First-principles data

HfZrO4 (Pc), rhodium-on-hafnium substitution (RhHf), net spin moment: 1 μB for charge -2, 0 μB for charge -3, metastable defect configuration for charge -2 | r2SCAN + one-dimensional multiphonon theory with HSE06 coupling (remark: depends on where the coupling is taken; such values missed their lab check badly, and real capture can be far faster) | direct nonradiative multiphonon electron capture cross section at T = 300 K, initial charge state -2 1.1e-18 cm²
initially bare β-Si3N4(10-10), after replacing 2.3 N per nm² by 3 Br each, reaction N(surface) + 3 HBr(g) → 3 Br(surface) + NH3(g), 1.32 nm² cell | RPBE//r2SCAN+rVV10 (remark: not checked against measurements; a rebuilt layer, which a real surface needn't reach) | mean differential reaction energy over the range from zero to this coverage -3.61 eV | average ΔE of reaction over the coverage range from 1.5 per nm² to the present coverage -1.38 eV
MgZnSe2 (P-4m2), yttrium-on-zinc substitution (YZn), ordered compound, μ_i set to the pure elements | DFT-HSE06 (remark: a hybrid suits this metal reservoir poorly; not checked against measurements) | defect formation energy E^f for a mid-gap Fermi level -2.02 eV | stable charge state q at midgap E_F 1 e | E_f(q = +1, E_F = E_VBM) -3.50 eV
amorphous indium gallium oxide with an atomic In:Ga ratio of 1:2, O atom (bonded to 1 In and 2 Ga; 3.41 Å from the defect) at an O vacancy (charge 0; the missing O was bonded to 2 In and 1 Ga; nearest metals In at 1.6 Å, Ga at 1.8 Å, In at 2.7 Å, Ga at 3.0 Å and Ga at 3.3 Å) | LAK on r2SCAN geometries (remark: such values missed their lab check; a learned potential made the glass) | ¹⁷O quadrupolar coupling constant C_Q 4.32 MHz